reaction Rh(C2H4)(acac)* → Rh(acac)* + C2H4* on Rh(100), acac: acetylacetonate; rev-vdW-DF2; Rh-C distance in the transition state (breaking bond) 3.06 Å; magnitude of the transition state's imaginary frequency (rigid slab) 35 cm-1; net Bader charge on the adsorbate in the transition state -0.43 e; zero-point correction to the forward barrier -0.06 eV